First-principles data

* SnGe$_{2}$S$_{5}$Se, isolated sheet: PBE mean NN distance 2.471 Å, thickness excluding van der Waals radii 2.994 Å, lattice parameter a 6.158 Å, lattice parameter b 10.70 Å, average distance from Sn to its 6 nearest neighbors 2.600 Å, average distance from Ge to its 6 nearest neighbors 2.470 Å
* NbSiAs, (100)-oriented slab, approximately 10 Å thick, with Sn on the outermost As sites: PBEsol mean NN distance 2.581 Å, thickness excluding van der Waals radii 9.111 Å, nearest-neighbour separation between a substitutional atom and the host film 2.868 Å
* C54 TiSi2 (Fddd), (001) surface, 12.7 Å film: PBEsol mean NN distance 2.506 Å, height difference between the highest and lowest nuclei in the film 10.64 Å, smallest interatomic separation 2.485 Å
* Hf$_{6}$Se$_{10}$TeS, isolated sheet: PBE mean NN distance 2.665 Å, thickness excluding van der Waals radii 3.466 Å, lattice parameter a 7.570 Å, lattice parameter b 9.984 Å, average distance from Te to its 3 nearest neighbors 2.906 Å, average distance from S to its 3 nearest neighbors 2.552 Å
* TiS (P-6m2), (11-20) surface, 9.8 Å film: PBE mean NN distance 2.442 Å, height difference between the highest and lowest nuclei in the film 8.563 Å, smallest interatomic separation 2.401 Å
* MoWSi$_{4}$ (P4/mmm), (110) slab, 4.5-Å-thick slab: r2SCAN mean NN distance 2.518 Å, height difference between the highest and lowest nuclei in the film 2.610 Å, smallest interatomic separation 2.496 Å
* PbAuY, (110)-oriented slab, approximately 10 Å thick, with Cd on the outermost Au sites: PBEsol mean NN distance 2.906 Å, thickness excluding van der Waals radii 8.118 Å, nearest-neighbour separation between a substitutional atom and the host film 2.922 Å
* Zn$_{4}$MgS$_{5}$ (R3m), (11$\bar{2}$0) slab, 3.9-Å-thick slab: PBE mean NN distance 2.278 Å, height difference between the highest and lowest nuclei in the film 2.471 Å, smallest interatomic separation 2.256 Å
* AlGa$_{2}$As$_{2}$Sb (Cm), (010) slab, 4.2-Å-thick slab: PBE mean NN distance 2.474 Å, height difference between the highest and lowest nuclei in the film 3.002 Å, smallest interatomic separation 2.425 Å
* PtSeTe (P3m1), (11$\bar{2}$0) slab, 3.9-Å-thick slab: PBEsol mean NN distance 2.447 Å, height difference between the highest and lowest nuclei in the film 1.859 Å, smallest interatomic separation 2.404 Å
* Ga$_{2}$InP$_{2}$Sb (P3m1), (11$\bar{2}$0) slab, 4.1-Å-thick slab: PBEsol mean NN distance 2.392 Å, height difference between the highest and lowest nuclei in the film 3.312 Å, smallest interatomic separation 2.286 Å
* AlIn$_{2}$ScN$_{4}$ (Cm), (010) slab, 3.4-Å-thick slab: r2SCAN mean NN distance 1.899 Å, height difference between the highest and lowest nuclei in the film 2.950 Å, smallest interatomic separation 1.782 Å